First-principles data

cubic Mn₂₃C₆ [Fm3̄m], under 6 GPa pressure
functional: GAM
DOS near EF (about ±0.4 eV): 1.211 states/eV per atom
spin polarisation in the vicinity of the Fermi level: 17.74 %
largest single-site spin moment (m_max): 2.127 μB

In5BiS9 [Cm]
functional: MS-PBEl
remark: doubtful: it includes the strain energy of another functional's geometry
ΔHf: -0.44 eV per atom

rhombohedral MgZnSSe [R3m], +2% biaxial (101̄0) strain at constant perpendicular cell length
functional: PBEsol
min. optical phonon freq. at Γ (imag. as negative): 71.18 1/cm

orthorhombic BaSrTi₂O₆ [Pmm2]
functional: SevenNet-l3i5+D3(BJ) (machine-learned potential)
ΔHf: -3.21 eV per atom

cubic K₂MnFeC₆N₆ [Fm3̄m]
functional: SevenNet-0 (machine-learned potential)
remark: without LO-TO splitting
maximum zone-center phonon frequency (no LO-TO splitting): 2122 1/cm

orthorhombic Eu₂BiSb₂ [Immm]
functional: N12
calculated energy gap: 0.00 eV

Ir3RuS8 [R-3]
functional: r2SCAN
average volume per atom: 15.4 A^3/atom

CdMg2ZnS4 [P3m1], P3m1 order with 30% unlike pairs
functional: B3PW91
calculated energy gap: 3.35 eV

orthorhombic In₄NSb₃ [I222]
functional: PET-OMat-S (machine-learned potential)
average volume per atom: 25.0 A^3/atom

Pt3AuBi8 [R-3]
functional: vdW-DF-C09
DOS near EF (about ±0.4 eV): 0.408 states/eV per atom

rhombohedral KTmO₂ [R3̄m]
functional: PBEsol
average volume per atom: 15.3 A^3/atom

Au5Zn3 [P4/mmm]
functional: r2SCAN
ρ_calc: 15.21 g/cc
mean nearest-neighbor separation: 2.696 Å
cell length a: 3.239 Å
lattice constant c: 12.29 Å
mean Zn-site bond distance (CN = 10): 2.799 Å

cubic TiAl₃, uniaxial [110] strain of -1%
functional: PET-MAD-S 1.6 (machine-learned potential)
ΔE vs. the undeformed cell: 0.728 meV atom⁻¹
σ_uniaxial (tensile > 0): -1.604 GPa

trigonal In₂AlP₂As [P3m1]
functional: HSE06
calculated energy gap: 1.39 eV

tetragonal Ba₂GaO₃Br [P4/nmm]
functional: PET-OMAD-S (machine-learned potential)
average volume per atom: 18.7 A^3/atom

Nb₂GaC MAX phase [P6₃/mmc], uniaxial [112̄0] strain of +0.8%
functional: r2SCAN
average volume per atom: 14.5 A^3/atom

tetragonal UNTe [P4/nmm]
functional: rVV10+SOC
remark: doubtful
DOS near EF (about ±0.2 eV): 1.427 states/eV per atom
largest single-site spin moment (m_max): 0.784 μB
max. abs. orbital moment on a single atom: 1.301 μB

monoclinic V₄Rh₄As₃P [Pm]
functional: HSE06
remark: doubtful
average volume per atom: 14.4 A^3/atom

trigonal NiPtO₄ [P3̄m1], uniaxial [0001] strain of -2%
functional: rVV10
ΔE vs. the undeformed cell: 0.716 meV atom⁻¹
σ_uniaxial (tensile > 0): -1.063 GPa

In5AlAs4Sb2 [Pmm2], +3.6% shear strain between [010] and [100]
functional: r2SCAN
remark: doubtful: the gap is so narrow that the bands may be crossed or inverted
calculated energy gap: 0.09 eV

tetragonal NbS [I4₁md]
functional: r2SCAN
bulk elastic modulus: 189 GPa

C2F3N [Cmc21], at 3 GPa
functional: HSE06+D3
remark: doubtful
hole effective mass mh* harmonically averaged over directions: 5.427 m_e

monoclinic Sr₂YVO₆ [P2₁/c], under 8 GPa pressure
functional: PBEsol
average volume per atom: 12.4 A^3/atom

orthorhombic FeMoO₄ [Cmcm], same cell size and shape as CuMoO₄
functional: HSE06
magnetization M: 0.67 μB per atom